r2SCAN meta-GGA gives a neutral Ir vacancy defect in VIr2Co (space group P4/mmm, tetragonal) (supercell size: 32 atoms) an average outward displacement of the defect's nearest neighbors of -0.026 Å and a maximum atomic displacement in the host lattice of 0.086 Å. HSE06 hybrid DFT gives a neutral O vacancy defect (site 6 of 8) in ordered Mg0.5Cd0.25Zn0.25O (space group Pm, monoclinic) (supercell size: 64 atoms) an average outward displacement of the defect's nearest neighbors of -0.026 Å and a maximum atomic displacement in the host lattice of 0.458 Å. r2SCAN meta-GGA predicts that a neutral In-on-Ag antisite in La3RhAg2In3 (space group P31m, trigonal) (supercell size: 27 atoms) has an average outward displacement of the defect's nearest neighbors of 0.042 Å and a maximum atomic displacement in the host lattice of 0.089 Å. r2SCAN meta-GGA gives a neutral P vacancy defect (next to 3 Al and 1 In) in ordered In0.5Al0.5P0.5Sb0.5 (space group R3m, rhombohedral) (supercell size: 32 atoms) an average outward displacement of the defect's nearest neighbors of -0.473 Å and a maximum atomic displacement in the host lattice of 2.245 Å. r2SCAN meta-GGA gives a neutral Mg vacancy defect (4-fold site) in Mg3Si2 (space group P4/mbm, tetragonal) (supercell size: 40 atoms) an average outward displacement of the defect's nearest neighbors of -0.035 Å and a maximum atomic displacement in the host lattice of 0.127 Å. rVV10 predicts that a neutral Se vacancy (site 1 of 4) in Mn3Se4Te2 (space group P3m1) (36-atom cell) has an average outward displacement of the defect's nearest neighbors of 0.188 Å and a maximum atomic displacement in the host lattice of 0.338 Å. r2SCAN meta-GGA predicts that a neutral Ag-on-In antisite (site 2 of 2) in NaAgIn2Te4 (space group I-4, tetragonal) (supercell size: 32 atoms) has an average outward displacement of the defect's nearest neighbors of -0.045 Å and a maximum atomic displacement in the host lattice of 0.080 Å. r2SCAN meta-GGA gives a neutral Sn vacancy in Ti3SnC (space group Cmcm) (30-atom cell) an average outward displacement of the defect's nearest neighbors of -0.027 Å and a maximum atomic displacement in the host lattice of 0.146 Å. r2SCAN meta-GGA predicts that a neutral vanadium vacancy defect in VZn2Ga (space group P4/mmm, tetragonal) (supercell size: 32 atoms) has an average outward displacement of the defect's nearest neighbors of -0.038 Å and a maximum atomic displacement in the host lattice of 0.049 Å. DFT (PBEsol) gives a neutral S vacancy defect in USAs (space group P4/nmm, tetragonal) (supercell size: 24 atoms) an average outward displacement of the defect's nearest neighbors of 0.015 Å and a maximum atomic displacement in the host lattice of 0.041 Å. r2SCAN meta-GGA gives a neutral N vacancy (site 2 of 4) in InAlN2 (space group Pmn21) (32-atom cell) an average outward displacement of the defect's nearest neighbors of -0.049 Å and a maximum atomic displacement in the host lattice of 0.276 Å. r2SCAN meta-GGA gives a neutral O vacancy defect in CaAlAsO (space group P6_3mc, hexagonal) (supercell size: 32 atoms) an average outward displacement of the defect's nearest neighbors of -0.213 Å and a maximum atomic displacement in the host lattice of 0.213 Å. r2SCAN meta-GGA predicts that a neutral Zn-on-In antisite in Au2Zn2In (space group I4/mmm, tetragonal) (supercell size: 25 atoms) has an average outward displacement of the defect's nearest neighbors of -0.130 Å and a maximum atomic displacement in the host lattice of 0.145 Å. r2SCAN meta-GGA predicts that a neutral N vacancy defect (next to 3 Ti and 3 Zr) in Zr2TiRuN4 (space group P2_1/m, monoclinic) (supercell size: 32 atoms) has an average outward displacement of the defect's nearest neighbors of 0.068 Å and a maximum atomic displacement in the host lattice of 0.175 Å. r2SCAN meta-GGA gives a neutral Al-on-Cd antisite in Cd4Al6O12S (space group I-43m) (46-atom cell) an average outward displacement of the defect's nearest neighbors of -0.223 Å and a maximum atomic displacement in the host lattice of 0.522 Å. r2SCAN meta-GGA predicts that a neutral Mo vacancy defect in MoCuAl4 (space group I4/mmm, tetragonal) (supercell size: 24 atoms) has an average outward displacement of the defect's nearest neighbors of -0.046 Å and a maximum atomic displacement in the host lattice of 0.080 Å.